Calculated properties

* the 180° domain wall on (100) in polar orthorhombic (Pca21) ZrO2, with the tetragonal pattern kept and the polar layers in register, strained across the polar axis by -1.5% along a and 0% along b: LDA on r2SCAN+rVV10 geometries (remark: not checked against measurements) areal energy density of the domain wall 192.4 mJ/m², areal energy barrier for the whole domain wall to move by one step, oxygen not leaving its cation tetrahedron 55.9 mJ/m²
* 180° DW on (010) in o-HfO2 (Pca21), half-unit-cell shift of the polar layers, tetragonal pattern preserved, -1% biaxial strain transverse to the polar axis: r2SCAN+rVV10 (remark: not checked against measurements) areal energy density of the domain wall 431.4 mJ/m², areal energy barrier for the whole domain wall to move by one step, oxygen not leaving its cation tetrahedron 129.9 mJ/m², critical field for rigid domain-wall motion at 0 K with oxygen remaining in its cation tetrahedron 5.8 MV/cm, ΔP across the domain wall with O confined to its cation tetrahedron 114.3 μC/cm2, lattice expansion perpendicular to the wall plane 9 pm
* 180° DW on (100) in o-Hf0.5Zr0.5O2 (Pca21), with the tetragonal pattern kept and the polar layers in register, cations ordered in planes that alternate along c, at +1% biaxial strain across the polar axis: r2SCAN+rVV10 (remark: not checked against measurements; the cell's two walls differ) areal energy density of the domain wall 227.6 mJ/m², areal energy barrier for the whole domain wall to move by one step, oxygen not leaving its cation tetrahedron 108.1 mJ/m², critical field for rigid domain-wall motion at 0 K with oxygen remaining in its cation tetrahedron 13 MV/cm
* 180° domain wall on the (31-40) plane in wurtzite AlN, IDB* model, kink interval 3½ cells, step mechanism: kink motion, biaxial strain (in the plane perpendicular to the polarization axis): +5%: LDA on r2SCAN+rVV10 geometries (remark: not checked against measurements) areal energy density of the domain wall 217.8 mJ/m², domain-wall migration barrier per unit area 72.8 mJ/m²